Calculated properties

crystal & space group & case & functional & avg. NN distance rNN [Å] & height difference between the highest and lowest nuclei in the film [Å] & minimum interatomic distance [Å] \\
\hline
GaAl4As5 & I-4m2 & (100) slab, 8.0 Å thick film & HSE06 & 2.434 & 6.548 & 2.422 \\
In3Al2Sb5 & Imm2 & (100) surface, 9.0 Å film & HSE06 & 2.713 & 7.433 & 2.649 \\